Calculated properties

| Compound | Case | Theory | Remark | Result |
|---|---|---|---|---|
| clean Ru(0001) | reaction HfCl4 → HfCl3* + Cl* at a full inhibitor layer of diethyl disulfide (bound by Et2S2 → 2 C2H5S*; 2.5 per nm²), lateral cell area 1.57 nm², under 10 Pa of gas | transition-state theory on rev-vdW-DF2//r2SCAN+rVV10 | not checked against measurements; the inhibitors move aside, over an unknown barrier; the top may be a constrained point on the way into the layer; with estimated vibrations | Arrhenius activation energy of the reaction from the adsorbed state (250 °C) 0.74 eV; log10 of the rate constant of the reaction from the adsorbed state in s⁻¹ (250 °C) 6.0; log10 of the reverse rate constant in s⁻¹ (250 °C) 1.6; log10 of the forward rate per site in s⁻¹, ignoring the reverse reaction (250 °C) -4.0 |
| clean TiN(100) | reaction RuCp2 → C10H9Ru* + H* (by C-H scission, on the surface's metal atoms; RuCp2 = bis(cyclopentadienyl)ruthenium) at a full inhibitor layer of acetic acid (bound by AcOH → C2H3O2* + ½ H2; 5.6 per nm²), less one molecule per cell,, lateral cell area 1.78 nm², under 10 Pa of gas | transition-state theory on optB88-vdW//r2SCAN+rVV10 | not checked against measurements; from a constrained structure, not a true saddle; with estimated vibrations | Arrhenius activation energy of the reaction from the adsorbed state (250 °C) 1.42 eV; log10 of the rate constant of the reaction from the adsorbed state in s⁻¹ (250 °C) -1.0; log10 of the reaction probability per collision (250 °C) -7.0 |
| OH-terminated amorphous SiO2 (4.1 OH nm⁻²) | reaction [C2H3O2]* + Ru(dmbd)(CO)3 → [C2H3O2]Ru(dmbd)(CO)2* + CO (Ru(dmbd)(CO)3 = tricarbonyl(2,3-dimethylbutadiene)ruthenium) at a full inhibitor layer of acetic acid (bound by AcOH + OH* → C2H3O2* + H2O; 3.4 per nm²), less one molecule per cell,, lateral cell area 1.45 nm², under 10 Pa of gas | transition-state theory on rev-vdW-DF2//r2SCAN+rVV10 | not checked against measurements; an unconfirmed saddle; one patch of a glass that a learned potential made; the slab has a lower form; with estimated vibrations | Arrhenius activation energy of the reaction from the adsorbed state (250 °C) 1.70 eV; log10 of the rate constant of the reaction from the adsorbed state in s⁻¹ (250 °C) -2.4; log10 of the reverse rate constant in s⁻¹ (250 °C) 9.1; log10 of the reaction probability per collision (250 °C) -15.7 |
| amorphous Si3N4 film surface with NH2 and NH site densities of 4.3 and 4.3 nm⁻², respectively | reaction [C8H17O3P]H* + MoCl5 → [C8H17O3P]MoCl4* + HCl at a full inhibitor layer of octylphosphonic acid (bound by OctPO3H2 + NH2* → PC8H18O3* + NH3; 4.3 per nm²), lateral cell area 1.16 nm², under 10 Pa of gas | transition-state theory on HSE06-D3(BJ)//r2SCAN+rVV10 | not checked against measurements; from a constrained structure, not a true saddle; its edge-sharing tetrahedra may be unusually reactive; one patch of a glass that a learned potential made; the products lie above the transition state; the slab has a lower form; with estimated vibrations | Arrhenius activation energy of the reaction from the adsorbed state (400 °C) 2.11 eV; log10 of the rate constant of the reaction from the adsorbed state in s⁻¹ (400 °C) -5.1; log10 of the reaction probability per collision (400 °C) -18.3 |
| clean W(110) | reaction HfCp(NMe2)3 → C11H22HfN3* + H* (by C-H scission; HfCp(NMe2)3 = (cyclopentadienyl)tris(dimethylamido)hafnium) at a full inhibitor layer of bis(dimethylamino)dimethylsilane (bound by SiMe2(NMe2)2 → SiC4H12N* + C2H6N*; 1.3 per nm²), less one molecule per cell,, lateral cell area 1.48 nm², under 10 Pa of gas | transition-state theory on rev-vdW-DF2//r2SCAN+rVV10 | not checked against measurements; an unconfirmed saddle; with estimated vibrations | Arrhenius activation energy of the reaction from the adsorbed state (250 °C) 0.48 eV; log10 of the rate constant of the reaction from the adsorbed state in s⁻¹ (250 °C) 8.5; log10 of the reverse rate constant in s⁻¹ (250 °C) 4.7; log10 of the reaction probability per collision (250 °C) 0.0 |
| clean Cu(111) | reaction [CO2]H* + RuO4 → [CO2]ORuO2(OH)* at a full inhibitor layer of HCOOH (bound by HCOOH → CHO2* + ½ H2; 6.7 per nm²), lateral cell area 1.48 nm², under 10 Pa of gas | transition-state theory on r2SCAN+rVV10 | not checked against measurements; with estimated vibrations | Arrhenius activation energy of the reaction from the adsorbed state (250 °C) 1.23 eV; log10 of the prefactor of the reaction from the adsorbed state in s⁻¹ (250 °C) 13.2; log10 of the rate constant of the reaction from the adsorbed state in s⁻¹ (250 °C) 1.3; log10 of the reverse rate constant in s⁻¹ (250 °C) -2.2; log10 of the reaction probability per collision (250 °C) -0.6 |
| bare Mo(110) | reaction [CH3O3S]* + MoCl5 → Cl* + [CH3O3S]MoCl4* at a full inhibitor layer of methanesulfonic acid (bound by MeSO3H → CH3SO3* + ½ H2; 5.9 per nm²), less one molecule per cell,, 1.54 nm² cell, gas at 10 Pa | transition-state theory on r2SCAN+rVV10 | not checked against measurements; each molecule is taken to wait as the bound ion; from a constrained structure, not a true saddle; the adsorbed precursor is ionized, so this holds only at about one per cell; the reference layer relaxed to a lower form; the top may be a constrained point on the way into the layer; with estimated vibrations | Arrhenius activation energy of the reaction from the adsorbed state (400 °C) 1.86 eV; log10 of the prefactor of the reaction from the adsorbed state in s⁻¹ (400 °C) 12.0; log10 of the rate constant of the reaction from the adsorbed state in s⁻¹ (400 °C) -1.9; log10 of the forward rate per site in s⁻¹, ignoring the reverse reaction (400 °C) -1.9 |
| OH-terminated amorphous Al2O3 (7.2 OH nm⁻²) | reaction [CH3S]* + MoO2Cl2 → Cl* + [CH3S]MoO2Cl at a full inhibitor layer of methanethiol (bound by MeSH + OH* → CH3S* + H2O; 4.5 per nm²), lateral cell area 1.11 nm², under 10 Pa of gas | transition-state theory on optB88-vdW//r2SCAN+rVV10 | not checked against measurements; an unconfirmed saddle; one patch of a glass that a learned potential made; the slab has a lower form; with estimated vibrations | Arrhenius activation energy of the reaction from the adsorbed state (400 °C) 0.78 eV; log10 of the rate constant of the reaction from the adsorbed state in s⁻¹ (400 °C) 7.4; log10 of the reverse rate constant in s⁻¹ (400 °C) 8.0; log10 of the reaction probability per collision (400 °C) -2.3 |
| amorphous HfO2 with 6.7 OH per nm² | reaction O-H* + Hf(NEtMe)4 → O-Hf(NEtMe)3* + HNEtMe (Hf(NEtMe)4 = tetrakis(ethylmethylamido)hafnium) at a full inhibitor layer of aniline (bound by aniline + OH* → C6H6N* + H2O; 4.2 per nm²), 1.19 nm² cell, gas at 10 Pa | transition-state theory on r2SCAN+rVV10 | not checked against measurements; a surface atom is drawn up, over an unknown barrier; an unconfirmed saddle; crowded by its periodic images; one patch of a glass that a learned potential made; with estimated vibrations | Arrhenius activation energy of the reaction from the adsorbed state (250 °C) 2.15 eV; log10 of the prefactor of the reaction from the adsorbed state in s⁻¹ (250 °C) 9.4; log10 of the rate constant of the reaction from the adsorbed state in s⁻¹ (250 °C) -11.3 |
| pristine C54-TiSi2(001) | reaction Ru(dmpd)2 → C14H21Ru* + H* (by C-H scission; Ru(dmpd)2 = bis(2,4-dimethylpentadienyl)ruthenium), lateral cell area 1.57 nm², under 10 Pa of gas | transition-state theory on r2SCAN+rVV10 | this method missed its lab check on sticking probabilities; a higher saddle may lie on the way; crowded by its periodic images; includes a rearrangement of the surface; other bonds change too; the adsorbed molecule has a nearly broken bond; the slab has a lower form | Arrhenius activation energy of the reaction from the adsorbed state (250 °C) 1.14 eV; log10 of the prefactor of the reaction from the adsorbed state in s⁻¹ (250 °C) 11.6; log10 of the rate constant of the reaction from the adsorbed state in s⁻¹ (250 °C) 0.6 |